1. MoO2F2 adsorbed on O-precovered Mo(110) with 10.7 O atoms per nm², surface cell area 1.12 nm²: rev-vdW-DF2 (remark: the layer rearranges into a higher form than its reference, and a lower one may exist; the layer has a lower arrangement that the search missed) shortest bond from adsorbate Mo to surface Mo 2.73 Å, shortest bond from adsorbate O to surface Mo 2.04 Å, longest Mo-F bond length within the adsorbate 1.86 Å, longest Mo-O bond length within the adsorbate 2.13 Å
2. adsorbed MoO2Br2 on tetragonal MoSi2(112) (Si termination, 19.4 Mo/nm² preadsorbed), surface cell area 1.24 nm²: rev-vdW-DF2 (remark: the surface itself rearranges; an adsorbed state may be short-lived; it may split as it lands) shortest bond from adsorbate Mo to surface Mo 2.66 Å, shortest bond from adsorbate Br to surface Mo 2.52 Å, shortest bond from adsorbate O to surface Mo 2.03 Å, longest Mo-Br bond length within the adsorbate 3.03 Å, longest Mo-O bond length within the adsorbate 2.10 Å